Simulation summary

Crystal; Symmetry; System; Theory; Energy in PBEsol above the mixture of its competing phases [meV per atom]
MgLa₂BaO₅; No. 140; compare: mixture; PBEsol against the same mixture; 30
NbPS; No. 71; compare: mixture; PBEsol against the same mixture; 38
Ba2ThC6; C2/c; compare: mixture; PBEsol against the same mixture; 180
Ga₈Co₂La; No. 55; compare: mixture; PBEsol against the same mixture; -19
WAl12; Im-3; compare: mixture; PBEsol against the same mixture; 3
Hf4NS; P63/mmc; compare: mixture; PBEsol against the same mixture; 27
Chevrel-phase lead molybdenum sulfide; -; compare: mixture; PBEsol against the same mixture; 23